DFT-r2SCAN run on Ba2CdB2O6 (R-3m, no. 166) finished: ΔH_f = -2.7 eV atom⁻¹
DFT-PBEsol run on triclinic magnesium pyrovanadate finished: calculated min. direct gap = 2.777 eV
MACE-MPA-0+D3(BJ) (machine-learned potential) run on YGaS3 (Pnma) finished: lowest ω_opt(Γ) (< 0 if imaginary) = 23.76 cm-1
PET-MAD-S 1.6 (machine-learned potential) run on PbSi2Ge3 (C222, no. 21) finished: atomic volume = 24 Å^3/atom
DFT-PBEsol run on CoIrGeSi3 (R3m, no. 160) finished: ΔH_f = -0.4 eV atom⁻¹
DFT-PBEsol run on In3TeSeS2 (P-1, no. 2), P-1 atomic arrangement with 80% mixed pairs finished: average DOS within approximately ±0.4 eV of the Fermi level = 0.206 states/eV per atom
DFT-PBEsol run on In2GaAs3 (C2/m, no. 12), 1 GPa finished: average DOS within approximately ±0.4 eV of the Fermi level = 0.325 states/eV per atom
BEEF-vdW run on IrSi4O10 (P4/ncc, no. 130) finished: ΔH_f = -2.3 eV atom⁻¹
DFT-PBEsol run on Ta2NbPO10 (Cm, no. 8) finished: crystallographic density D_x = 6.676 g/cm^3, mean nearest-neighbour (NN) spacing = 1.777 Å, a-axis lattice constant = 7.096 Å, unit-cell parameter b = 7.182 Å, length of lattice vector c = 7.065 Å, lattice parameter β (conventional cell) = 116.8 degrees
DFT-HSE06 run on Pb4CdS2Te3 (Cm), at 1 GPa finished: calculated energy gap = 0.9 eV
MACE-MPA-0 (machine-learned potential) run on CuCr5Se8 (F-43m, no. 216), -1.2% equibiaxial strain in (001) finished: E_strained − E_unstrained = 1.466 meV per atom, mean biaxial stress (tension positive) = -0.936 GPa
DFT-PBEsol run on BaRu2SiP (I4mm, no. 107), -3% [001] uniaxial strain finished: atomic volume = 19 Å^3/atom
DFT (LDA) run on CaMg2CdSe4 (Fmmm) (remark: doubtful: it includes the strain energy of another functional's geometry) finished: ΔH_f = -1.3 eV atom⁻¹
rev-vdW-DF2 run on WMo2Se6 (P-6m2, no. 187), +1.5% equibiaxial strain in (0001) finished: hole eff. mass (directional harmonic avg.) = 1.012 m0, E_strained − E_unstrained = 5.839 meV per atom, mean biaxial stress (tension positive) = 2.984 GPa
DFT-r2SCAN run on Mg2SnCdSe4 (C2/m), +1.5% biaxial strain in the (010) plane, other dimensions held finished: calculated min. direct gap = 1.842 eV
DFT-HSE06 run on Sc6As4TeS (C2/m, no. 12), -1% [001] uniaxial strain finished: average DOS within approximately ±0.4 eV of the Fermi level = 0.280 states/eV per atom
DFT-PBEsol run on Cd3S2Te (Cm, no. 8) finished: m_e* = 0.08 m0
rVV10 run on C20H8S2 (P21/c, no. 14), 3 GPa (remark: without LO-TO splitting) finished: highest Γ-point phonon frequency = 3170 cm-1
HSE06+D3(BJ) run on GeSeTe (P1, no. 1) finished: calculated min. direct gap = 0.694 eV
r2SCAN+D3(BJ) run on KSbI4 (C2/m, no. 12) finished: atomic volume = 43 Å^3/atom
DFT-PBEsol run on NiCoAl4 (P3m1, no. 156) finished: atomic volume = 13 Å^3/atom
DFT-PBEsol run on Co2PtNi2Al5 (Amm2, no. 38) finished: average DOS within approximately ±0.2 eV of the Fermi level = 0.519 states/eV per atom, spin polarization near E_F = 1.01 %, maximum site-projected spin moment = 0.211 μB
DFT-r2SCAN run on ScHf3C2Te2 (P3m1) finished: average DOS within approximately ±0.2 eV of the Fermi level = 0.300 states/eV per atom
DFT-PBEsol run on ZrSiC2 (Pmc21, no. 26) finished: ΔH_f = -0.1 eV atom⁻¹
DFT (LDA) run on MoIr3 (I4/mmm, no. 139) finished: calculated energy gap = 0.0 eV
DFT-r2SCAN run on Ba2AgHg4Sb3 (P-4m2, no. 115), fixed Ba2AgAu4Sb3 cell finished: mean nearest-neighbour (NN) spacing = 2.928 Å, average Hg-site bond length (first coordination sphere) = 2.798 Å
DFT-r2SCAN run on CoNiSi (Pnma, no. 62), 15 GPa finished: longest Co bond length in the first coordination shell = 2.606 Å, volume strain ε_V = -5.505 %
DFT-PBEsol run on YFeGa (P4/nmm) finished: average DOS within approximately ±0.2 eV of the Fermi level = 0.805 states/eV per atom
rVV10 run on Nb2Sn3Se10 (C2/m, no. 12) (remark: doubtful: the gap is so narrow that the bands may be crossed or inverted) finished: calculated energy gap = 0.1 eV
optB88-vdW run on PtPd2Tl (P4/mmm) finished: atomic volume = 17 Å^3/atom
DFT-r2SCAN run on HfV5 (P2/m, no. 10), fixed TiV5 cell finished: calculated energy gap = 0.0 eV
DFT-HSE06 run on Mg2CdZnTe4 (Pmm2, no. 25) finished: atomic volume = 33 Å^3/atom